Ag2SnSTe2 (space group Cmc21), (100) face, thickness t = 6.6 Å by r2SCAN+D3(BJ) → valence band maximum below the vacuum level 5.5 eV
In5PAs4 (space group Imm2), (100) face, thickness t = 8.6 Å by MS0 → valence band maximum below the vacuum level 5.1 eV
MgLu2TiO6 (space group R-3), (11-20) face, thickness t = 10.9 Å by HSE → valence band maximum below the vacuum level 7.1 eV
Ca2Ti3O8 (space group C2/m), (110) face, thickness t = 5.2 Å by r²SCAN → valence band maximum below the vacuum level 6.9 eV
PdPS (palladium phosphide sulfide) (space group Pbcn), two-dimensional structure, 1L nanosheet by r2SCAN+rVV10 → valence band maximum below the vacuum level 6.0 eV
VPt2SSe5 (space group Cm), two-dimensional structure, N = 2 layers by LDA (remark: doubtful) → valence band maximum below the vacuum level 5.2 eV
BiAlTe3 (space group P21/m), (001) face, thickness t = 21.4 Å by HSE → valence band maximum below the vacuum level 4.4 eV
Y2PtAs2, (11-20)-oriented slab, ca. 8 Å thick, in the ordered crystal's own setting by r²SCAN → valence band maximum below the vacuum level 3.9 eV